Simulation summary

formula, system, method, remark, result
unsupported ultrathin film of rutile-phase TiO2 (P42/mnm) consisting of 6 cation planes parallel to (110), "2×1 cell, bare, doped with 1 N for O and 1 F for O per 38 Å² cell, dopants in the second cation layer", one-shot HSE06 on r2SCAN+rVV10 orbitals and geometries, not checked against measurements, N solution energy with HF and NH3 as sources and H2O as sink 1.508 eV per N
unsupported 6-cation-layer (010) slab cleaved from ferroelectric o-HfO2 (Pca21), "polar axis c, 2×1 cell, bare, doped with 2 N for O and 1 O vacancy per 53 Å² cell, dopants in the outermost cation layer at the face with the higher vacuum level before doping", r2SCAN+rVV10, not checked against measurements, "ΔE_sol (reactant NH3, product H2O) 2.716 eV per N; doping-induced change in the work function difference between faces (initially higher vacuum-level face minus initially lower) -0.33 eV"
antipolar Pbca ZrO2 (001) slab in vacuum (6 cation layers), "indexed on a 10.1 × 5.3 × 5.1 Å cell, bare, doped with 2 N for O and 1 O vacancy per 53 Å² cell, dopants in the middle layers", one-shot HSE06 on r2SCAN+rVV10 orbitals and geometries, not checked against measurements; the doped film is only metastable; includes a rearrangement of a face, "ΔE_sol (reactant NH3, product H2O) 2.750 eV per N"